Compound	Symmetry	Case	Functional	Result
Ni₄FeGd	P6̄m2	(213̄0)-oriented surface	DFT-r2SCAN	surface energy per unit area 2.02 J/m2
Al₂GaInO₆	C2/c	-	r2SCAN, without spin-orbit coupling, over all directions	me* 0.36 m_0
K₂S₅	P2₁2₁2₁	-	DFT-HSE06	theoretical band gap 2.67 eV
Sc11Ni4Cu9	Cmmm	-	r2SCAN+rVV10	V/N 16.1 A^3/atom